compound	case	functional	remark	vertical level above valence band of amorphous InGa3Zn2O8 (charge +1 to 0) [eV]	relaxation energy after the vertical transition (charge +1 to 0) [eV]	vertical level above valence band of amorphous InGa3Zn2O8 (charge 0 to +1) [eV]	relaxation energy after the vertical transition (charge 0 to +1) [eV]	mass-weighted displacement ΔQ between the charge states (+1/0) [amu^½ Å]
O-vacancy defect near the interface of an amorphous HfO₂ film on amorphous InGa₃Zn₂O₈	6.3 Å from interface 2 in a-InGa₃Zn₂O₈, coordinated by 3 Ga and 1 Zn	hybrid DFT (HSE06)	one site in one model; a metastable level; this method missed its lab check; includes rebonding	3.09	1.37	0.27	1.44	9.1
O_i point defect near the interface of a-Al₂O₃ on a-InGa₃Zn₂O₈	d = 1.6 Å from interface 2 into a-InGa₃Zn₂O₈, bonding: 1 O (q = +2), 2 Ga + 1 Zn (q = -2)	hybrid DFT (HSE06)	one site in one model; this method missed its lab check; includes rebonding	3.49	1.93	0.15	1.41	6.1